| formula | case | method | remark | E_form (E_F = electrode Fermi level, μ referenced to molecular N2 and O2) [eV] |
|---|---|---|---|---|
| N_O in the TiN(111)/a-HfO2/TiN(111) stack with 5.2 excess O per nm² | 1.3 Å from the electrode's outer plane at interface 1, at a site bonded to 1 Hf + 3 Ti, 8.6×10¹³ per cm² | LAK | one site in one model; includes a wider rearrangement of the stack; not checked against measurements | 0.36 |